Calculated properties

With optB88-vdW, we obtain for NbPd2 in Immm, No. 71 a density of states within about 0.4 eV of the Fermi level of 0.643 states/eV per atom.

With GGA-PBEsol, we obtain for a lead-for-gallium substitution in MgGa3 in Pm-3m, No. 221 (1-in-24 replacement) (remark: doubtful) a density of states within about 0.4 eV of the Fermi level of 0.398 states/eV per atom.

With MS-PBEl, we obtain for a nickel-for-platinum substitution in V7Pt in Im-3m, No. 229 (1-in-4 replacement) a density of states within about 0.4 eV of the Fermi level of 1.216 states/eV per atom.

Calculations on a neutral Zn-on-Ta antisite in TaPdZn2 in P4/mmm (32-atom cell) with r2SCAN+SOC yield a density of states within about 0.4 eV of the Fermi level of 0.445 states/eV per atom.

With LDA, we obtain for a germanium-for-chromium substitution (12-fold site) in Cr23C6 in Fm-3m, No. 225 (1-in-23 replacement) a density of states within about 0.4 eV of the Fermi level of 0.788 states/eV per atom.

Calculations on Sr2Mg5Si3 in P4mm with HSE06 yield a density of states within about 0.4 eV of the Fermi level of 0.207 states/eV per atom.

With GGA-PBEsol, we obtain for Mn substituting for Mg in MgV2O4 in I41/amd (1 in 4) (remark: not the ground state) a density of states within about 0.4 eV of the Fermi level of 0.673 states/eV per atom, a spin polarisation near the Fermi level of 70.55 %, a net spin moment of the cell of 19.77 μB and a largest spin moment on one atom of 3.938 μB.

With GGA-PBEsol, we obtain for the neutral barium vacancy in BaCrNiAs2 in I-4m2, No. 119 (supercell size: 25 atoms) a density of states within about 0.4 eV of the Fermi level of 0.500 states/eV per atom, a spin polarisation near the Fermi level of 24.81 %, a net spin moment of the cell of 7.832 μB and a largest spin moment on one atom of 1.931 μB.

With r2SCAN+rVV10, we obtain for a rhenium-for-manganese substitution in phi-Mn3Al10 (1-in-6 replacement) a density of states within about 0.4 eV of the Fermi level of 0.386 states/eV per atom, a spin polarisation near the Fermi level of -11.17 %, a net spin moment of the cell of 9.485 μB and a largest spin moment on one atom of 2.236 μB.

With GGA-PBEsol, we obtain for neutral antisite molybdenum on the tungsten sublattice in ordered W0.5Mo0.5Ru3 in P-3m1, No. 164 (supercell size: 48 atoms) a density of states within about 0.4 eV of the Fermi level of 0.983 states/eV per atom.

Calculations on a chlorine-for-tellurium substitution (site 3 of 3) in La6GeTe5 in C2/m, No. 12 (1-in-15 replacement) with r²SCAN yield a density of states within about 0.4 eV of the Fermi level of 0.565 states/eV per atom.

With GGA-PBEsol, we obtain for neutral antisite manganese on the aluminum sublattice in MnRuFeAl in R3m, No. 160 (supercell size: 32 atoms) a density of states within about 0.4 eV of the Fermi level of 0.729 states/eV per atom, a spin polarisation near the Fermi level of 13.96 %, a net spin moment of the cell of 3.487 μB and a largest spin moment on one atom of 2.638 μB.

With GGA-PBEsol, we obtain for an arsenic-for-phosphorus substitution (3-fold site) in Mg3Cu2Zn2P4 in P-3m1, No. 164 (1-in-12 replacement) a density of states within about 0.4 eV of the Fermi level of 0.082 states/eV per atom.

Calculations on TaSnSSe3 in P3m1, No. 156 with rev-vdW-DF2 yield a density of states within about 0.4 eV of the Fermi level of 0.364 states/eV per atom.

Calculations on BaRh2In9 in P6/mmm with HSE06 yield a density of states within about 0.4 eV of the Fermi level of 0.212 states/eV per atom.

Calculations on a zirconium-for-tantalum substitution in TaW7 in P4/mmm, No. 123 (1-in-4 replacement) with HSE06 yield a density of states within about 0.4 eV of the Fermi level of 0.303 states/eV per atom.

With HISS, we obtain for the neutral palladium vacancy (11-fold site) in YPd5Si in P4/mmm, No. 123 (supercell size: 28 atoms) a density of states within about 0.4 eV of the Fermi level of 0.143 states/eV per atom.

Calculations on Ba4Pt4In2SnPbGe8 in I4mm with r²SCAN yield a density of states within about 0.4 eV of the Fermi level of 0.350 states/eV per atom and an energy of mixing from Ba2Pt2InSnGe4 and Ba2Pt2InPbGe4 in the P4mm structure of 0.018 meV/atom.

Calculations on a tantalum-for-niobium substitution (site 1 of 2) in Ti3Nb2W2N7 in P3m1, No. 156 (with 25% tantalum) with HSE06 yield a density of states within about 0.4 eV of the Fermi level of 0.262 states/eV per atom.

With GGA-PBEsol, we obtain for a neutral Se-on-Pt antisite in 1T-PtSe2 in P-3m1 (27-atom cell) (remark: doubtful) a density of states within about 0.4 eV of the Fermi level of 0.279 states/eV per atom.

Calculations on TiRuPtAl in P4mm, No. 99 with GAM yield a density of states within about 0.4 eV of the Fermi level of 0.641 states/eV per atom.

Calculations on the neutral platinum vacancy in TiPtAl in P63/mmc, No. 194 (supercell size: 36 atoms) with HSEsol yield a density of states within about 0.4 eV of the Fermi level of 0.514 states/eV per atom.

With GGA-PBEsol, we obtain for a neutral C interstitial in LaIrCoP2 in I-4m2 (25-atom cell) a density of states within about 0.4 eV of the Fermi level of 0.618 states/eV per atom.

Calculations on a neutral interstitial argon atom in YZrZn in Cmcm, No. 63 (supercell size: 36 atoms) with r²SCAN yield a density of states within about 0.4 eV of the Fermi level of 0.701 states/eV per atom.

With vdW-DF3-opt1, we obtain for a neutral W-on-Ga antisite in W2GaSi3 in P4mm (24-atom cell) a density of states within about 0.4 eV of the Fermi level of 0.241 states/eV per atom.

Calculations on an indium-for-zinc substitution (8-fold site) in Au5AgZn4 in P4/mmm, No. 123 (1-in-16 replacement) with vdW-DF2 yield a density of states within about 0.4 eV of the Fermi level of 0.260 states/eV per atom.

With SCAN, we obtain for the neutral barium vacancy (site 2 of 2) in Ba3Fe2SnO9 in P4/mmm, No. 123 (supercell size: 30 atoms) a density of states within about 0.4 eV of the Fermi level of 0.283 states/eV per atom, a spin polarisation near the Fermi level of -24.44 %, a net spin moment of the cell of 16.11 μB and a largest spin moment on one atom of 3.252 μB.

With HSE06, we obtain for Cu substituting for Ir (next to 12 Ir) in Ir3Rh in P4/mmm (1 in 24) a density of states within about 0.4 eV of the Fermi level of 0.744 states/eV per atom.

Calculations on a neutral Mn-on-As antisite (next to 3 Mn and 6 Nb) in NbMnAs in P-62m (27-atom cell) with GGA-PBEsol (remark: not the ground state) yield a density of states within about 0.4 eV of the Fermi level of 0.869 states/eV per atom, a spin polarisation near the Fermi level of 1.79 %, a net spin moment of the cell of 11.16 μB and a largest spin moment on one atom of 1.435 μB.

Calculations on Mn3GeC in I4/mcm, No. 140 with r²SCAN yield a density of states within about 0.4 eV of the Fermi level of 0.466 states/eV per atom, a spin polarisation near the Fermi level of -8.32 % and a largest spin moment on one atom of 3.241 μB.

Calculations on a bismuth-for-scandium substitution (8-fold site) in Sc5Si3 in P63/mcm, No. 193 (with 5% bismuth) with AM05 yield a density of states within about 0.4 eV of the Fermi level of 0.703 states/eV per atom.

With GGA-PBEsol, we obtain for a niobium-for-tantalum substitution in Zr2TaMoC4 in P1, No. 1 (1-in-4 replacement) (remark: doubtful: the cells may differ in a second way, such as a distortion that only some of them made, so their differences needn't come from the stated change) a density of states within about 0.4 eV of the Fermi level of 0.355 states/eV per atom.